Calculated properties

YScInN$_3$ [#107] was studied in WC, where its hole mass (harmonic mean over directions) equals 0.365 m_e.
Within PBE, LuSc$_2$AlN$_4$ [#119] (remark: doubtful: the gap is so narrow that the bands may be inverted) is found to have a hole mass (harmonic mean over directions) of 0.286 m_e.